DFT results

- Hf4CN3 (I4/mmm), at 4 GPa: DFT-r2SCAN relative volume variation -1.386 %
- rhombohedral Cs2TiCl3Br3 (R3m), under 4.5 GPa: DFT-PBEsol relative volume variation -18.15 %
- Ni5Cu3Al4 (P3m1), at 5 GPa: DFT-PBEsol relative volume variation -2.686 %
- tetragonal NaScHf2O6 (I-42m), under 4 GPa: DFT-PBE relative volume variation -2.263 %
- hexagonal ordered InGa0.5Al0.5S3 (P-6m2), under 1 GPa: DFT-PBE relative volume variation -1.266 %
- rhombohedral MgNi3O4 (R-3m), under 6 GPa: DFT-PBEsol relative volume variation -2.672 %
- tetragonal ordered Sn0.5Ge0.25Si0.25 (P-4m2), under 1.5 GPa: DFT-PBEsol relative volume variation -2.519 %
- hexagonal AlB3N4 (P-6m2), under 2 GPa: r2SCAN+D3(BJ) relative volume variation -5.331 %
- hexagonal Ti2Ga (P63/mmc), under 7.5 GPa: DFT (LDA) relative volume variation -4.719 %
- tetragonal ordered Cd0.5Hg0.5S0.5Te0.5 (P4/mmm), under 3 GPa: DFT-PBEsol relative volume variation -3.957 %
- rhombohedral Mn2CoNiSb2 (R3m), under 6 GPa: DFT-PBEsol relative volume variation -3.940 %
- tetragonal TaVN2 (P4/mmm), under 2.5 GPa: DFT-PBEsol relative volume variation -0.709 %
- tetragonal PbSnSeTe (P4/mmm), under 3 GPa: DFT (LDA) relative volume variation -4.923 %
- hexagonal boron nitride, under 3 GPa: r2SCAN+rVV10 relative volume variation -5.760 %
- trigonal magnesium tin nitride (P3m1), under 4 GPa: DFT-PBEsol relative volume variation -3.007 %
- VMoSSeTe2 (P3m1), at 0.5 GPa: PBE+D3(BJ) relative volume variation -1.006 %
- rhombohedral La2PbHfO6 (R-3), under 2 GPa: DFT-PBE relative volume variation -2.212 %
- tetragonal bismuth scandate (P4mm), under 8 GPa: DFT-PBEsol relative volume variation -7.925 %
- Hf2Zr2NbN5 (I4/mmm), at 5 GPa: DFT-PBE relative volume variation -1.797 %
- trigonal SrLa2Sn3O9 (P-3m1), under 5 GPa: DFT-PBEsol relative volume variation -4.534 %
- hexagonal Cu2NiSe3 (P-6m2), under 6 GPa: DFT-PBE relative volume variation -7.017 %
- tetragonal titanium oxyfluoride (P4/mmm), under 4.5 GPa: DFT (LDA) relative volume variation -2.772 %
- PtNiSi (P63/mmc), at 5 GPa: DFT-PBEsol relative volume variation -1.968 %
- rhombohedral CoAlO3 (R-3), under 6 GPa: DFT-PBEsol relative volume variation -2.212 %
- gray selenium (Se), under 6 GPa: PBE+D3(BJ) relative volume variation -13.53 %
- tetragonal ScCuMn2S4 (P4/mmm), under 4 GPa: DFT-PBE relative volume variation -4.577 %
- rhombohedral ordered InTe0.5Se0.5 (R3m), under 4 GPa: r2SCAN+D3(BJ) relative volume variation -10.65 %
- trigonal HfW2Mo3N6 (P-3m1), under 6 GPa: DFT-PBEsol relative volume variation -1.585 %
- rhombohedral Nb2Ta3Ru3 (R-3m), under 6 GPa: DFT-PBE relative volume variation -2.722 %
- trigonal AgGaOS (P3m1), under 2.5 GPa: DFT-PBEsol relative volume variation -2.806 %
- tetragonal LaYAl2O6 (P4/mmm), under 5 GPa: DFT-PBE relative volume variation -2.387 %
- 4H-silicon carbide, under 5 GPa: DFT-PBEsol relative volume variation -2.134 %